{"compound": "ordered LiCaSb0.5As0.5", "space_group": "Pmm2, #25", "method": "DFT-PBE", "mean density of states in a window of roughly ±0.4 eV centred on EF [states/eV per atom]": 0.203}
{"compound": "BaIn2Al2", "space_group": "Imm2", "system": "Si substituting for Al (4-fold site), 25% Si", "method": "RPBE", "mean density of states in a window of roughly ±0.4 eV centred on EF [states/eV per atom]": 0.317}
{"compound": "SnGe3", "space_group": "P63mc", "system": "Ga substituting for Ge (next to 3 Ge and 1 Sn), 16.7% Ga", "method": "DFT-PBEsol", "mean density of states in a window of roughly ±0.4 eV centred on EF [states/eV per atom]": 0.277}
{"compound": "Pt", "method": "DFT (LDA)", "remark": "doubtful", "mean density of states in a window of roughly ±0.4 eV centred on EF [states/eV per atom]": 1.515}
{"compound": "Pt2NiTe3", "space_group": "C2/m", "method": "DFT-PBEsol", "mean density of states in a window of roughly ±0.4 eV centred on EF [states/eV per atom]": 0.504}
{"compound": "Ga4As3Bi", "space_group": "Pmm2, #25", "method": "DFT-r2SCAN", "mean density of states in a window of roughly ±0.4 eV centred on EF [states/eV per atom]": 0.022}
{"compound": "Zr2CN", "space_group": "Pm", "system": "Cl substituting for C (site 2 of 4), 12.5% Cl", "method": "DFT (LDA)", "mean density of states in a window of roughly ±0.4 eV centred on EF [states/eV per atom]": 0.346}
{"compound": "Ge11Si4C", "space_group": "Pm, #6", "method": "GFN1-xTB (tight binding)", "mean density of states in a window of roughly ±0.4 eV centred on EF [states/eV per atom]": 0.134}
{"compound": "BaCdAlSi2", "space_group": "P3m1", "system": "neutral Al vacancy, 30-atom cell", "method": "AM05", "mean density of states in a window of roughly ±0.4 eV centred on EF [states/eV per atom]": 0.363}
{"compound": "MoReS2Te2", "space_group": "Imm2, #44", "system": "neutral rhenium-site vacancy, supercell size: 24 atoms", "method": "optB88-vdW", "mean density of states in a window of roughly ±0.4 eV centred on EF [states/eV per atom]": 0.414}
{"compound": "Na2CuTiS4", "space_group": "P-6m2, #187", "system": "chlorine at the sulfur position (next to 3 Ti), 25% Cl substitution", "method": "DFT-PBE", "remark": "doubtful: the cell isn't fully relaxed", "mean density of states in a window of roughly ±0.4 eV centred on EF [states/eV per atom]": 0.375}
{"compound": "PtPd3Ni2Si3", "space_group": "Amm2, #38", "system": "neutral silicon on the nickel site, supercell size: 36 atoms", "method": "DFT-PBEsol", "mean density of states in a window of roughly ±0.4 eV centred on EF [states/eV per atom]": 0.238}
{"compound": "Sn2Si4C3Ge3", "space_group": "Pmm2, #25", "system": "neutral native carbon interstitial, supercell size: 24 atoms", "method": "DFT-r2SCAN", "mean density of states in a window of roughly ±0.4 eV centred on EF [states/eV per atom]": 0.035}
{"compound": "InGaNSb", "space_group": "R3m", "system": "neutral N vacancy, 28-atom cell", "method": "PBE+D3", "mean density of states in a window of roughly ±0.4 eV centred on EF [states/eV per atom]": 0.210}
{"compound": "ordered Si2.5Ge0.5C2", "space_group": "Cm, #8", "system": "gallium at the silicon position (site 2 of 5), 1 of 15 replaced", "method": "rev-vdW-DF2", "remark": "doubtful: the k-mesh, or the interpolation on it, may be too coarse", "mean density of states in a window of roughly ±0.4 eV centred on EF [states/eV per atom]": 0.049}
{"compound": "HfNbN2", "space_group": "P-6m2", "method": "DFT (LDA)", "mean density of states in a window of roughly ±0.4 eV centred on EF [states/eV per atom]": 0.348}
{"compound": "Cr3Si-type Mo3Os", "method": "r²SCAN+D3(BJ)-ATM", "mean density of states in a window of roughly ±0.4 eV centred on EF [states/eV per atom]": 0.912}
{"compound": "NbPS", "space_group": "Immm, #71", "method": "DFT-PBEsol", "mean density of states in a window of roughly ±0.4 eV centred on EF [states/eV per atom]": 0.514}
{"compound": "Li4CaMgSi2", "space_group": "R3m, #160", "system": "neutral magnesium-site vacancy, supercell size: 32 atoms", "method": "PBE+D3(BJ)", "mean density of states in a window of roughly ±0.4 eV centred on EF [states/eV per atom]": 0.267}
{"compound": "KFe2As2", "space_group": "I4/mmm", "system": "neutral As-on-Fe antisite, 25-atom cell", "method": "DFT-PBEsol", "mean density of states in a window of roughly ±0.4 eV centred on EF [states/eV per atom]": 0.714, "spin polarization around the Fermi energy [%]": -17.59, "net spin magnetic moment per cell [Bohr magnetons]": 2.094, "largest atomic spin magnetic moment [Bohr magnetons]": 1.542}
{"compound": "TaNb3C3", "space_group": "R3m, #160", "system": "neutral tantalum-site vacancy, +1.5% biaxial strain in the (0001) plane of the ordered structure, 28-atom supercell", "method": "DFT-r2SCAN", "mean density of states in a window of roughly ±0.4 eV centred on EF [states/eV per atom]": 0.488}
{"compound": "ordered W0.5Mo0.5C", "space_group": "P-3m1, #164", "system": "sulfur at the carbon position, 1 of 18 replaced", "method": "DFT-PBE", "mean density of states in a window of roughly ±0.4 eV centred on EF [states/eV per atom]": 0.273}
{"compound": "TaMoN2", "space_group": "P3m1, #156", "method": "DFT-PBEsol", "mean density of states in a window of roughly ±0.4 eV centred on EF [states/eV per atom]": 0.312}
{"compound": "ordered SnS1.25Te0.25Se0.5", "space_group": "Cm, #8", "method": "r²SCAN+D3(BJ)-ATM", "mean density of states in a window of roughly ±0.4 eV centred on EF [states/eV per atom]": 0.079}
{"compound": "Ti2HfCN2", "space_group": "P-3m1", "system": "V substituting for Ti, 1 in 8", "method": "DFT (LDA)", "mean density of states in a window of roughly ±0.4 eV centred on EF [states/eV per atom]": 0.328}
{"compound": "ordered ZrSi0.5Ge0.5", "space_group": "P21/m, #11", "system": "niobium at the zirconium position (next to 3 Ge and 4 Si), 12.5% Nb substitution", "method": "BLYP", "mean density of states in a window of roughly ±0.4 eV centred on EF [states/eV per atom]": 0.360}
{"compound": "AgCuSn", "space_group": "I4/mmm, #139", "system": "gold at the copper position, 10% Au substitution", "method": "DFT-r2SCAN", "mean density of states in a window of roughly ±0.4 eV centred on EF [states/eV per atom]": 0.313}
{"compound": "TiRuIrAl", "space_group": "P4mm, #99", "method": "DFT-r2SCAN", "mean density of states in a window of roughly ±0.4 eV centred on EF [states/eV per atom]": 0.403, "Voigt–Reuss–Hill shear modulus [GPa]": 119.0, "E_Hill [GPa]": 306.2, "C11 [GPa]": 359.8, "C12 [GPa]": 202.8, "C13 [GPa]": 145.6}
{"compound": "delta-AuSn", "space_group": "P63/mmc", "method": "DFT-PBE", "mean density of states in a window of roughly ±0.4 eV centred on EF [states/eV per atom]": 0.352}
{"compound": "MgAgSb", "space_group": "I-4m2, #119", "system": "ε_biaxial = +1.2%, strain plane (001)", "method": "TPSS", "mean density of states in a window of roughly ±0.4 eV centred on EF [states/eV per atom]": 0.153}
{"compound": "Zr2Rh", "space_group": "I4/mcm, #140", "method": "DFT-PBEsol", "mean density of states in a window of roughly ±0.4 eV centred on EF [states/eV per atom]": 1.240}
{"compound": "Li2Pt3B", "space_group": "P4332, #212", "method": "DFT (LDA)", "mean density of states in a window of roughly ±0.4 eV centred on EF [states/eV per atom]": 0.377}